Within RPBE, TaNb2VO10 (Pm) is found to have a directionally averaged hole effective mass (harmonic mean) of 2.645 m_e.
Within PBE+D3(BJ), ordered MoS0.75Se0.75Te0.5 (P3m1) is found to have a length of lattice vector a of 3.276 angstrom, a lattice parameter c of 25.46 angstrom, a mass density of 6.822 g/cm^3 and a nearest-neighbor distance averaged over all atoms of 2.510 angstrom.
Within PBE, Ba3ZrTi2O9 (Cmmm) (remark: doubtful) is found to have a directionally averaged hole effective mass (harmonic mean) of 1.315 m_e.
CuNbWO6 (R3) was studied in mBJ, where its theoretical Eg (direct) equals 0.502 eV.